Computed values

According to HSE06, threefold-coordinated F in 4.6 nm HfO2 on 1.6 nm SiO2 with a +0.4 V dipole has a binding energy of 0.000 eV.